{"formula": "rhodium monosilicide", "sg": "P2_13", "case": "interstitial Si (Si(i)), Si-Si dumbbell interstitial at an Si site, most stable configuration found", "xc": "RPBE + dilute-defect thermodynamics with r2SCAN vibrations", "remark": "not checked against measurements", "log10 of the equilibrium concentration per lattice site at 400 °C (stoichiometric crystal)": -34.1, "log10 of the equilibrium concentration per lattice site at 400 °C (0.2 at.% excess Rh)": -38.6, "log10 of the equilibrium concentration per lattice site at 400 °C (0.2 at.% excess Si)": -29.5}
{"formula": "vacancy-compensated Ga-doped Hf0.5Zr0.5O2 (monoclinic, P21/c) with 12.5% Ga on cation sites and 3.12% vacancies on O sites", "case": "zero stress, one Hf14Zr14Ga4O62 special quasirandom structure (SQS)", "xc": "r2SCAN meta-GGA", "mean static permittivity (at fixed strain)": 18.3, "lowest principal static permittivity (at fixed strain)": 16.0, "middle principal static permittivity (at fixed strain)": 18.5, "highest principal static permittivity (at fixed strain)": 20.3}
{"formula": "O-vacancy defect with NH added, near the a-HfO2/a-In2O3 heterointerface", "case": "0.6 Å deep in a-In2O3, measured from interface 1", "xc": "r2SCAN meta-GGA", "remark": "one site in one model; a lower structure may be missing; includes a wider rearrangement of the stack; not checked against measurements", "binding energy (positive if bound) relative to a free NH radical (charge +2 before and after) [eV]": 2.65}
{"formula": "reaction Rh(CH3CH(CH2)CH3)Cl2* → Rh(CH3C(CH2)CH3)Cl2* + H* on Al/Rh-terminated RhAl(110)", "xc": "r2SCAN+rVV10//rev-vdW-DF2", "remark": "this method puts whole depositions too far uphill", "reaction energy (each species adsorbed separately) [eV]": -0.49}
{"formula": "RuH2(PF3)/Ru(0001)", "xc": "rev-vdW-DF2", "net Bader charge on the adsorbate [e]": -0.38, "work function change on adsorption (one adsorbate per 1.02 nm²) [eV]": 0.10, "highest harmonic wavenumber of the adsorbate [cm-1]": 1601}
{"formula": "amorphous InGaZnO4 of low density (5.53 g/cm³)", "case": "hydroxyl's O at interstitial H (charge -1; with two electrons trapped on metals)", "xc": "LAK on r2SCAN geometries", "remark": "such values missed their lab check; a learned potential made the glass; some sites may ionize in a larger cell; some sites aren't minima in HSE06; most sites include a lasting rearrangement of the glass; most sites are probably less stable than at charge +1", "size of the quadrupole coupling C_Q of ¹⁷O (mean over 32 sites) [MHz]": 6.02, "size of the quadrupole coupling C_Q of ¹⁷O (lowest of 32 sites) [MHz]": 3.90, "size of the quadrupole coupling C_Q of ¹⁷O (highest of 32 sites) [MHz]": 7.09, "scatter (1σ) of the size of the quadrupole coupling C_Q of ¹⁷O (over 32 sites) [MHz]": 0.81, "size of the quadrupole coupling C_Q of ¹⁷O (mean over the 5 sites where it's bonded to 1 Ga and 1 Zn) [MHz]": 6.60, "size of the quadrupole coupling C_Q of ¹⁷O (mean over the 3 sites where it's bonded to 2 In) [MHz]": 6.15}
{"formula": "fluorine-on-oxygen substitutional defect in amorphous indium-gallium-zinc oxide (In:Ga:Zn molar ratio of 5:1:6)", "case": "charge -1, as a fluoride ion, with two electrons trapped near it, with F bonded to Zn at 2.20 Å, In at 2.30 Å, In at 2.35 Å", "xc": "r2SCAN meta-GGA", "remark": "a learned potential made the glass; in a larger cell the conduction band may take its electrons; the ion has left its site, so it's more like an interstitial near a neutral vacancy", "highest harmonic wavenumber of the defect's atoms, with the host held [cm-1]": 278, "Bader charge of that F [e]": -0.82}
{"formula": "4H-SiC(0001), with one H on each top Si atom, after adsorbing 12.2 H per nm²", "case": "reaction H(g) → H(surface), periodic surface cell, 0.98 nm² in area", "xc": "HSE06//r2SCAN+rVV10", "remark": "r2SCAN+rVV10 missed its lab check on metals; a rebuilt layer, which a real surface needn't reach; on the hexagonally stacked one of this polytype's two terraces", "mean reaction energy (from zero up to this coverage) [eV]": -2.08}